Simulation summary

formula & space group & case & theory & remark & result \\
\hline
In3AlB2P3Sb3 & P31m, No. 157 & - & PBEsol & - & m_h* (harmonic average over directions) 0.174 m_0; formation energy referenced to the P3m1 phases of InAlPSb and InBPSb -15.84 meV/atom \\
HfZr3Sn4S16 & P2/m, No. 10 & - & r2SCAN & - & m_h* (harmonic average over directions) 0.732 m_0; formation energy referenced to the Imma phases of ZrSnS4 and HfSnS4 0.120 meV/atom \\
Si3H & P-3m1, No. 164 & free-standing 2D crystal, 1 layer & rev-vdW-DF2 & - & m_h* (harmonic average over directions) 0.217 m_0 \\
Pt2GeCO2 & Pc & - & PBEsol & doubtful & m_h* (harmonic average over directions) 0.621 m_0 \\
MgCdZn4S4Se2 & C222, No. 21 & - & GLLB-SC & - & m_h* (harmonic average over directions) 0.432 m_0 \\
In2BrI & Amm2 & sheet, 1 layer & rev-vdW-DF2 & - & m_h* (harmonic average over directions) 0.389 m_0 \\
Rb2NaAgTi2O6 & C2 & - & LDA+U & doubtful & m_h* (harmonic average over directions) 2.297 m_0 \\
BaCaF2Cl2 & Imma, No. 74 & - & WC & doubtful & m_h* (harmonic average over directions) 1.332 m_0 \\
CdInGaSe4 & I-4, No. 82 & - & LDA & - & m_h* (harmonic average over directions) 0.210 m_0 \\
Mg4TeSe3 & P-43m, No. 215 & - & r²SCAN+D3(BJ) & - & m_h* (harmonic average over directions) 0.540 m_0 \\
MgZn2O3 & Cmc21 & - & LDA & - & m_h* (harmonic average over directions) 0.703 m_0 \\
3R-molybdenum disulfide & R3m, No. 160 & free-standing 2D crystal, 1 layer & PBE+D3(BJ) & - & m_h* (harmonic average over directions) 0.577 m_0 \\
Zn2SnSiN4 & Pc, No. 7 & - & PBE & - & m_h* (harmonic average over directions) 0.928 m_0 \\
YLuSiGeO7 & P1, No. 1 & - & mBJ & doubtful & m_h* (harmonic average over directions) 4.481 m_0 \\
Sn4HfGe3N8 & Pm, No. 6 & - & LDA & - & m_h* (harmonic average over directions) 0.503 m_0; formation energy referenced to the Ima2 phases of SnGeN2 and SnHfN2 2.099 meV/atom \\
ZrSeS2 & Pm & - & LDA & - & m_h* (harmonic average over directions) 0.539 m_0 \\
In3AlB2N6 & P31m, No. 157 & - & TPSS & - & m_h* (harmonic average over directions) 0.305 m_0 \\
Lu4Ag2LiCuS8 & Cm, No. 8 & - & RPBE & - & m_h* (harmonic average over directions) 0.790 m_0; formation energy referenced to the Pm phases of Lu2AgCuS4 and Lu2AgLiS4 2.170 meV/atom \\
InGaSSe & R3m, No. 160 & - & PBE+D3(BJ) & - & m_h* (harmonic average over directions) 0.229 m_0; shear modulus (VRH average) 18.43 GPa; Young's modulus (Voigt–Reuss–Hill average) 46.02 GPa; single-crystal elastic constant C11 83.48 GPa; single-crystal elastic constant C12 24.04 GPa \\
MgCl2 & Pmma & sheet, 2 layers & rev-vdW-DF2 & - & m_h* (harmonic average over directions) 1.101 m_0 \\
Ga3As2PO12 & C2 & - & r2SCAN & doubtful & m_h* (harmonic average over directions) 5.563 m_0 \\
TlGaSeS & Fmmm, No. 69 & - & PBEsol & - & m_h* (harmonic average over directions) 0.519 m_0; highest Γ-point phonon frequency of the simulation cell 348.5 cm⁻¹ \\
In2AlPSb2 & Cm, No. 8 & - & PBEsol & doubtful: the gap is so narrow that the bands may be inverted & m_h* (harmonic average over directions) 0.071 m_0 \\
indium(I) bromide & Cmcm, No. 63 & - & rev-vdW-DF2 & - & m_h* (harmonic average over directions) 0.299 m_0 \\